DFT results

| crystal | symmetry | method | result |
|---|---|---|---|
| GaRu5Mg2P2 | P4/mbm, tetragonal | DFT (r2SCAN) | wavelength of the reflectance dip 430 nm; reflectance at the dip 36 % |
| FeCl2F | Pnna, orthorhombic | r2SCAN+U | average Bader volume per Fe atom 8.8 Å3; average Bader volume per Cl atom 26.9 Å3; average Bader volume per F atom 15.4 Å3 |
| BiSc4S2 | Cmcm, orthorhombic | DFT (r2SCAN) | 400–700 nm absorption cross section per volume of a sphere in water in the small-particle limit 22 μm²/μm³; 700–1350 nm absorption cross section per volume of a sphere in water in the small-particle limit 7.8 μm²/μm³ |
| Sc(NH3)2Br3 | P-1 | r2SCAN+rVV10 | average Bader volume per Sc atom 9.9 Å3; average Bader volume per N atom 16.3 Å3; average Bader volume per H atom 3.9 Å3; average Bader volume per Br atom 38.1 Å3 |
| InCaSb | I4/mmm, tetragonal | r2SCAN+rVV10 | electric field gradient (EFG) V_zz at calcium nuclei 1.61 ×10²¹ V/m²; Ca quadrupolar asymmetry parameter η_Q 0.00; modulus of the calcium nuclear quadrupole coupling e²Qq/h 1.59 MHz; highest zero-field quadrupole resonance frequency of the Ca nuclei 0.341 MHz; electric field gradient (EFG) V_zz at indium nuclei -4.78 ×10²¹ V/m²; In quadrupolar asymmetry parameter η_Q 0.44 |
| RhCoZr2Sb2 | Pm, monoclinic | DFT (r2SCAN) | electron density-of-states effective mass 1.9 m₀; effective density of states in the conduction band at 300 K 6.5e+19 per cm³; energy offset of the second conduction band from the first 0.14 eV; effective mass (holes) 0.95 m₀; hole DOS effective mass 1.5 m₀; valence band effective density of states N_v at 300 K 4.5e+19 per cm³ |
| SnHg2SiAs4 | I-4, tetragonal | r2SCAN+rVV10 | C16 0.6 GPa |
| Mg4Pd3 | R-3 | DFT (r2SCAN) | wavelength of the reflectance dip 460 nm; reflectance at the dip 45 % |
| Pt8NiV2 | Immm, orthorhombic | DFT (r2SCAN) | net magnetization 0.1 μ_B/atom |
| SrCaAu3 | Cmcm | DFT (r2SCAN) | theoretical electronic band gap E_g with SOC included 0.00 eV |
| CoCs2SiO4 | Cmc21, orthorhombic | hybrid DFT (HSE06) | maximum absolute local magnetic moment on Co (atomic-sphere integration) 2.48 μ_B |
| calcite-type CrBO3 | - | r2SCAN+U | Cr 3d orbital occupancy per atom 4.0; band center ε_3d − E_VBM of occupied Cr states -2.45 eV; B 2p orbital occupancy per atom 1.0; band center ε_2p − E_VBM of occupied B states -5.80 eV; O 2p orbital occupancy per atom 5.0; band center ε_2p − E_VBM of occupied O states -4.16 eV |
| O1-CoO2 | - | r2SCAN+U+rVV10 | modulus of the oxygen nuclear quadrupole coupling e²Qq/h 1.59 MHz; highest zero-field quadrupole resonance frequency of the O nuclei 0.477 MHz |
| Tc2VTi | Fm-3m, cubic | DFT (r2SCAN) | wavelength of the reflectance dip 530 nm; reflectance at the dip 55 % |
| PuScLi2O6 | R3, rhombohedral | r2SCAN+U | O 2p orbital occupancy per atom 4.7; band center ε_2p − E_VBM of occupied O states -2.01 eV |
| C16H14NPS2 | Pc, monoclinic | r2SCAN+rVV10 | electric field gradient (EFG) V_zz at phosphorus nuclei -12.7 ×10²¹ V/m²; P quadrupolar asymmetry parameter η_Q 0.22; electric field gradient (EFG) V_zz at nitrogen nuclei -5.49 ×10²¹ V/m²; N quadrupolar asymmetry parameter η_Q 0.12; modulus of the nitrogen nuclear quadrupole coupling e²Qq/h 2.71 MHz; highest zero-field quadrupole resonance frequency of the N nuclei 2.12 MHz |